When Ge–O bond cleavage in GeF3-OGe(OH)3 (a cluster model of GeO2) by HF in aqueous solution (3 additional explicit H₂O, etchant at 1 mol L⁻¹, alternative pathway (associative) rather than the lowest found) is calculated with ωB97M-V/C-PCM//B3LYP-D4 (remark: this method missed its lab check; rough, as a constrained structure stands in for a saddle), the maximum Gibbs energy rise from the reactants or any minimum to a later transition state at 25 °C is 35.5 kJ mol⁻¹.
We ran ωB97M-V/C-PCM//B3LYP-D4 on aqueous Si–N bond hydrolysis in the silicon nitride model cluster Si(NHSiH3)2(NH2)-NH2 with assistance from H2PO4⁻ (3 extra explicit H2O, [etchant] = 1 M, associative pathway) (remark: this method missed its lab check; ωB97M-V's Si-N barriers are far below those from measured etch rates) and found that its maximum Gibbs energy rise from the reactants or any minimum to a later transition state at 25 °C is 52.3 kJ mol⁻¹ and its common logarithm of the transition-state theory (TST) rate per bond per second in 1 molar etchant at 25 °C is 3.6.
When the aqueous cleavage of the Si-H bond of Si(SiH3)(CH3)(OH)-H (a cluster model of silicon with carbon) by OH⁻ (3 additional explicit H₂O, etchant at 1 mol L⁻¹, alternative pathway (associative) rather than the lowest found) is calculated with ωB97M-V/SMD//B3LYP-D4 (remark: this method missed its lab check), the maximum Gibbs energy rise from the reactants or any minimum to a later transition state at 25 °C is 54.5 kJ mol⁻¹.
When the aqueous cleavage of the Si-Ge bond of Si(GeH3)(OH)2-GeH3 (a cluster model of SiGe) by OH⁻ (3 further explicit waters, etchant at 1 mol/L, associative path) is calculated with LC-ωPBE-D3(BJ)/SMD//B3LYP-D4 (remark: this method missed its lab check; ωB97M-V's barriers for Ge and SiGe are far above those from measured etch rates), the maximum Gibbs energy rise from the reactants or any minimum to a later transition state at 25 °C is 52.6 kJ mol⁻¹ and the common logarithm of the transition-state theory (TST) rate per bond per second in 1 molar etchant at 25 °C is 3.6.
When the aqueous cleavage of the Si-O bond of SiF3-OSO2OH (a cluster model of SiO2 in sulfuric acid) by HF with H3O⁺ (3 further explicit waters, etchant at 1 mol/L, its parts already together, associative path) is calculated with LC-ωPBE-D3(BJ)/SMD//B3LYP-D4 (remark: this method missed its lab check), the maximum Gibbs energy rise from the reactants or any minimum to a later transition state at 25 °C is 20.1 kJ mol⁻¹ and the decadic logarithm of the Eyring–Polanyi rate per bond in s⁻¹ at 25 °C with the pre-formed etchant complex at 1 mol dm⁻³ is 9.3.
When the aqueous cleavage of the In-O bond of In(OH)2(H2O)-OZn(OH)(H2O)2 (a cluster model of an oxide of In, Ga, Zn or Sn, such as IGZO or ITO) by acid hydrolysis with H3O⁺ (3 further explicit waters, etchant at 1 mol/L, hydrolysis) is calculated with ωB97M-V/C-PCM//B3LYP-D4 (remark: this method missed its lab check; the metal has fewer neighbors than in many solids, so may react far more easily than its film; the metal may hold too few waters; ωB97M-V's barriers on metals are below measured ones; forms with a further bridge, which can be much lower, were left out), the maximum Gibbs energy rise from the reactants or any minimum to a later transition state at 25 °C is 54.7 kJ mol⁻¹ and the common logarithm of the transition-state theory (TST) rate per bond per second in 1 molar etchant at 25 °C is 3.2.
We ran ωB97M-V/SMD//B3LYP-D4 on F⁻ attack on a Si(OH)F2-OSiH3 cluster representing SiO2 with Si–O bond rupture in aqueous medium (3 extra explicit H2O, [etchant] = 1 M, associative pathway) (remark: this method missed its lab check) and found that its maximum Gibbs energy rise from the reactants or any minimum to a later transition state at 25 °C is 69.1 kJ mol⁻¹, its common logarithm of the transition-state theory (TST) rate per bond per second in 1 molar etchant at 25 °C is 0.7 and its log10 k_Eyring (second order, per bond, k in L mol⁻¹ s⁻¹, dilute limit, 25 °C) is 3.4.
We ran ωB97M-V/SMD//B3LYP-D4 on the aqueous cleavage of the Al-O bond of [Al(OH)3-OSi(OH)3]⁻ (a cluster model of a silicate of Al) by HF with H3O⁺ (route starting with metal binding of the new group, in 1 M pre-associated etchant with 3 extra explicit solvent waters) (remark: this method missed its lab check; the metal has fewer neighbors than in many solids, so may react far more easily than its film; the metal may hold too few waters; ωB97M-V's barriers on metals are below measured ones; forms with a further bridge, which can be much lower, were left out) and found that its maximum Gibbs energy rise from the reactants or any minimum to a later transition state at 25 °C is 40.5 kJ mol⁻¹ and its decadic logarithm of the Eyring–Polanyi rate per bond in s⁻¹ at 25 °C with the pre-formed etchant complex at 1 mol dm⁻³ is 5.7.
When the aqueous cleavage of the Si-N bond of SiH2(NH2)-NHSiH3 (a cluster model of hydrogen-rich nitride or polysilazane) by H3PO4 (3 further explicit waters, etchant at 1 mol/L, an alternative to the lowest path found, associative path) is calculated with ωB97M-V/SMD//B3LYP-D4 (remark: this method missed its lab check; ωB97M-V's Si-N barriers are far below those from measured etch rates), the maximum Gibbs energy rise from the reactants or any minimum to a later transition state at 25 °C is 36.9 kJ mol⁻¹.
We ran PBE0-D3(BJ)/SMD//B3LYP-D4 on hydrolytic cleavage of the silicon–oxygen bond of the SiO2 model compound Si(OH)2F-OSiH3 by H3O⁺ in aqueous acid (2 extra explicit H2O, [etchant] = 1 M, associative pathway) (remark: this method missed its lab check; probably too high, as the hydronium must stay beside the bond) and found that its maximum Gibbs energy rise from the reactants or any minimum to a later transition state at 25 °C is 82.2 kJ mol⁻¹ and its common logarithm of the transition-state theory (TST) rate per bond per second in 1 molar etchant at 25 °C is -1.6.
When the aqueous cleavage of the Ga-O bond of Ga(OH)2(H2O)-OZn(OH)(H2O)2 (a cluster model of an oxide of In, Ga, Zn or Sn, such as IGZO or ITO) by HF (3 further explicit waters, etchant at 1 mol/L, a path on which the metal first binds the new group) is calculated with r2SCAN-D4/SMD//B3LYP-D4 (remark: this method missed its lab check; the metal has fewer neighbors than in many solids, so may react far more easily than its film; the metal may hold too few waters; ωB97M-V's barriers on metals are below measured ones; forms with a further bridge, which can be much lower, were left out), the maximum Gibbs energy rise from the reactants or any minimum to a later transition state at 25 °C is 27.1 kJ mol⁻¹ and the common logarithm of the transition-state theory (TST) rate per bond per second in 1 molar etchant at 25 °C is 8.0.
When the water-induced splitting of the Si–N linkage of Si(NHSiH3)F2-NHSiH3 (a molecular model of silicon nitride) in aqueous media (associative mechanism, in pure water, 3 extra water molecules treated explicitly) is calculated with LC-ωPBE-D3(BJ)/SMD//B3LYP-D4 (remark: this method missed its lab check; ωB97M-V's Si-N barriers are far below those from measured etch rates), the maximum Gibbs energy rise from the reactants or any minimum to a later transition state at 25 °C is 37.6 kJ mol⁻¹ and the log10 of the Eyring rate constant per bond (s⁻¹) in pure water at 25 °C is 6.2.
We ran ωB97M-V/C-PCM//B3LYP-D4 on the aqueous cleavage of the Si-N bond of SiF3-NHSiH3 (a cluster model of silicon nitride) by F⁻ (no further explicit waters, etchant at 1 mol/L, associative path) (remark: this method missed its lab check; rough, as its top isn't a saddle; with so few waters the separated reactants lie too high, so the etchant seems too reactive; ωB97M-V's Si-N barriers are far below those from measured etch rates) and found that its maximum Gibbs energy rise from the reactants or any minimum to a later transition state at 25 °C is 216.0 kJ mol⁻¹ and its common logarithm of the transition-state theory (TST) rate per bond per second in 1 molar etchant at 25 °C is -25.0.
We ran LC-ωPBE-D3(BJ)/SMD//B3LYP-D4 on the aqueous reaction in which H2O2 combined with HF oxidizes the silicon–silicon bond of SiH(SiH3)2-SiH3 (a molecular model of silicon) (3 further explicit waters, etchant at 1 mol/L, its parts already together, an alternative to the lowest path found, one-step oxidation) (remark: this method missed its lab check) and found that its maximum Gibbs energy rise from the reactants or any minimum to a later transition state at 25 °C is 150.9 kJ mol⁻¹.
When the aqueous cleavage of the Ge-F bond of [GeF5-F]²⁻ by water (helped by HF) (3 further explicit waters, etchant at 1 mol/L, an alternative to the lowest path found, dissociative path) is calculated with PBE0-D3(BJ)/SMD//B3LYP-D4 (remark: this method missed its lab check; continuum solvation is poor at so high a charge), the maximum Gibbs energy rise from the reactants or any minimum to a later transition state at 25 °C is 79.7 kJ mol⁻¹.
When attack of HF2⁻ in water that cleaves the Si–N bond at the Si(NH2)-NH corner of a Si4(NH)6 cage (a model of silicon nitride with the other corners H-capped) (3 extra explicit H2O, [etchant] = 1 M, associative pathway) is calculated with ωB97M-V/SMD//B3LYP-D4 (remark: this method missed its lab check; ωB97M-V's Si-N barriers are far below those from measured etch rates), the maximum Gibbs energy rise from the reactants or any minimum to a later transition state at 25 °C is 38.6 kJ mol⁻¹, the common logarithm of the transition-state theory (TST) rate per bond per second in 1 molar etchant at 25 °C is 6.0 and the log10 k_Eyring (second order, per bond, k in L mol⁻¹ s⁻¹, dilute limit, 25 °C) is 6.0.
When the aqueous cleavage of the Si-N bond of Si(NH2)2-NH in the ring Si(NH2)2NH(SiH2NH)2 (a cluster model of silicon nitride) by OH⁻ (3 further explicit waters, etchant at 1 mol/L, associative path) is calculated with ωB97M-V/C-PCM//B3LYP-D4 (remark: this method missed its lab check; ωB97M-V's Si-N barriers are far below those from measured etch rates), the maximum Gibbs energy rise from the reactants or any minimum to a later transition state at 25 °C is 90.4 kJ mol⁻¹ and the common logarithm of the transition-state theory (TST) rate per bond per second in 1 molar etchant at 25 °C is -3.0.
When the aqueous cleavage of the Si-O bond of Si(OSiH3)2(SiH3)-OSiH3 (a cluster model of silicon's native oxide) by F⁻ (3 further explicit waters, etchant at 1 mol/L, associative path) is calculated with ωB97M-V/C-PCM//B3LYP-D4 (remark: this method missed its lab check), the maximum Gibbs energy rise from the reactants or any minimum to a later transition state at 25 °C is 67.7 kJ mol⁻¹ and the common logarithm of the transition-state theory (TST) rate per bond per second in 1 molar etchant at 25 °C is 0.9.
We ran ωB97M-V/SMD//B3LYP-D4 on the aqueous cleavage of the Si-N bond of Si(NH2)3-N(SiH3)2 (a cluster model of silicon nitride) by HF2⁻ (3 further explicit waters, etchant at 1 mol/L, an alternative to the lowest path found, associative path) (remark: this method missed its lab check; ωB97M-V's Si-N barriers are far below those from measured etch rates) and found that its maximum Gibbs energy rise from the reactants or any minimum to a later transition state at 25 °C is 88.2 kJ mol⁻¹.
We ran ωB97M-V/C-PCM//B3LYP-D4 on Sc–O bond cleavage in ScF2(H2O)-OSc(OH)2(H2O) (a cluster model of Sc2O3) by OH⁻ in aqueous solution (extra explicit H2O: 3, etchant: 1 mol/L, reaction type: hydrolysis) (remark: this method missed its lab check; the metal has fewer neighbors than in many solids, so may react far more easily than its film; the metal may hold too few waters; ωB97M-V's barriers on metals are below measured ones; forms with a further bridge, which can be much lower, were left out) and found that its maximum Gibbs energy rise from the reactants or any minimum to a later transition state at 25 °C is 61.6 kJ mol⁻¹ and its common logarithm of the transition-state theory (TST) rate per bond per second in 1 molar etchant at 25 °C is 2.0.
When the aqueous cleavage of the Si-O bond of SiH2(OSiH3)-OSiH3 (a cluster model of hydrogen silsesquioxane) by water (helped by H3PO4) (3 extra explicit H2O, [etchant] = 1 M, associative pathway) is calculated with LC-ωPBE-D3(BJ)/SMD//B3LYP-D4 (remark: this method missed its lab check), the maximum Gibbs energy rise from the reactants or any minimum to a later transition state at 25 °C is 71.9 kJ mol⁻¹ and the common logarithm of the transition-state theory (TST) rate per bond per second in 1 molar etchant at 25 °C is 0.2.
We ran ωB97M-V/C-PCM//B3LYP-D4 on aqueous-phase Si–O bond scission by H3PO4 in the Si model cluster SiH(SiH3)2-OH (3 extra explicit H2O, [etchant] = 1 M, direct route, no adduct) (remark: this method missed its lab check) and found that its maximum Gibbs energy rise from the reactants or any minimum to a later transition state at 25 °C is 61.9 kJ mol⁻¹ and its common logarithm of the transition-state theory (TST) rate per bond per second in 1 molar etchant at 25 °C is 2.0.
We ran r2SCAN-D4/SMD//B3LYP-D4 on aq. HO2⁻ oxidation of Ge(SiH3)(OH)2-SiH3 (Ge-Si bond, cluster model for SiGe) (alternative path (not the lowest found) via multi-step oxidation, 3 extra explicit waters, 1 M etchant) (remark: this method missed its lab check; ωB97M-V's barriers for Ge and SiGe are far above those from measured etch rates) and found that its maximum Gibbs energy rise from the reactants or any minimum to a later transition state at 25 °C is 16.9 kJ mol⁻¹.
We ran r2SCAN-D4/SMD//B3LYP-D4 on the aqueous H2O2 etch step on an oxidized Ge nitride surface (cluster Ge(OH)3-NH2, Ge-N bond broken, O-O bond kept) (3 additional explicit H₂O, etchant at 1 mol L⁻¹, alternative pathway (associative) rather than the lowest found) (remark: this method missed its lab check) and found that its maximum Gibbs energy rise from the reactants or any minimum to a later transition state at 25 °C is 43.1 kJ mol⁻¹.
When Ga–N bond cleavage in GaCl2(H2O)-NH2 (a cluster model of GaN) by H3PO4 in aqueous solution (3 additional explicit waters, etchant concentration 1 mol/L, via initial coordination of the entering group to the metal) is calculated with ωB97M-V/C-PCM//B3LYP-D4 (remark: this method missed its lab check; the metal has fewer neighbors than in many solids, so may react far more easily than its film; the metal may hold too few waters; ωB97M-V's barriers on metals are below measured ones), the maximum Gibbs energy rise from the reactants or any minimum to a later transition state at 25 °C is 59.7 kJ mol⁻¹ and the common logarithm of the transition-state theory (TST) rate per bond per second in 1 molar etchant at 25 °C is 2.3.
When the aqueous cleavage of the Si-O bond of Si(CH3)3-OSi(OH)3 (a cluster model of a silylated oxide or low-k film) by water (helped by F⁻) (3 extra explicit H2O, [etchant] = 1 M, direct route, no adduct) is calculated with PBE0-D3(BJ)/SMD//B3LYP-D4 (remark: this method missed its lab check), the maximum Gibbs energy rise from the reactants or any minimum to a later transition state at 25 °C is 114.7 kJ mol⁻¹ and the common logarithm of the transition-state theory (TST) rate per bond per second in 1 molar etchant at 25 °C is -7.3.
We ran ωB97M-V/SMD//B3LYP-D4 on the aqueous cleavage of the Al-O bond of [Al(OH)(H2O)4-OH2]²⁺ by water (extra explicit H2O: 3, medium: pure water, reaction: water exchange) (remark: this method missed its lab check; continuum solvation is poor at so high a charge; ωB97M-V's barriers on metals are below measured ones) and found that its maximum Gibbs energy rise from the reactants or any minimum to a later transition state at 25 °C is 31.6 kJ mol⁻¹ and its log10 of the Eyring rate constant per bond (s⁻¹) in pure water at 25 °C is 7.3.
When hydrolysis of the Si–Si bond in the SiGe cluster model SiH2(OH)-Si(GeH3)3 in aqueous solution (3 additional explicit water molecules, pure water, direct pathway without an adduct) is calculated with r2SCAN-D4/SMD//B3LYP-D4 (remark: this method missed its lab check), the maximum Gibbs energy rise from the reactants or any minimum to a later transition state at 25 °C is 78.8 kJ mol⁻¹ and the log10 of the Eyring rate constant per bond (s⁻¹) in pure water at 25 °C is -1.0.
We ran r2SCAN-D4/SMD//B3LYP-D4 on F⁻-induced scission of the Ge-H bond of GeH(GeH3)2-H (a Ge model cluster) in water (no further explicit waters, etchant at 1 mol/L, direct path with no adduct) (remark: this method missed its lab check; rough, as its top isn't a saddle; with so few waters the separated reactants lie too high, so the etchant seems too reactive; ωB97M-V's barriers for Ge and SiGe are far above those from measured etch rates) and found that its maximum Gibbs energy rise from the reactants or any minimum to a later transition state at 25 °C is 110.8 kJ mol⁻¹ and its common logarithm of the transition-state theory (TST) rate per bond per second in 1 molar etchant at 25 °C is -6.6.
We ran r2SCAN-D4/SMD//B3LYP-D4 on H3PO4-assisted hydrolysis of the Si–O bond in the SiO2 cluster model Si(OSiH3)3-OH in aqueous solution (3 additional explicit H₂O, etchant at 1 mol L⁻¹, alternative pathway (associative) rather than the lowest found) (remark: this method missed its lab check) and found that its maximum Gibbs energy rise from the reactants or any minimum to a later transition state at 25 °C is 67.1 kJ mol⁻¹.
When Ga–N bond cleavage in Ga(OH)2(H2O)-NHGa(OH)2(H2O) (a cluster model of GaN) by HF2⁻ in aqueous solution (3 additional explicit waters, etchant concentration 1 mol/L, via initial coordination of the entering group to the metal) is calculated with ωB97M-V/C-PCM//B3LYP-D4 (remark: this method missed its lab check; the metal has fewer neighbors than in many solids, so may react far more easily than its film; the metal may hold too few waters; ωB97M-V's barriers on metals are below measured ones; forms with a further bridge, which can be much lower, were left out), the maximum Gibbs energy rise from the reactants or any minimum to a later transition state at 25 °C is 58.0 kJ mol⁻¹ and the common logarithm of the transition-state theory (TST) rate per bond per second in 1 molar etchant at 25 °C is 2.6.
When the aqueous Si etch reaction in which HF aided by acetic acid cleaves the Si-Si bond of the model cluster Si(SiH3)(OH)2-SiH3 (associative mechanism, 3 additional explicit waters, preformed etchant complex at 1 mol/L) is calculated with r2SCAN-D4/SMD//B3LYP-D4 (remark: this method missed its lab check), the maximum Gibbs energy rise from the reactants or any minimum to a later transition state at 25 °C is 61.8 kJ mol⁻¹ and the decadic logarithm of the Eyring–Polanyi rate per bond in s⁻¹ at 25 °C with the pre-formed etchant complex at 1 mol dm⁻³ is 2.0.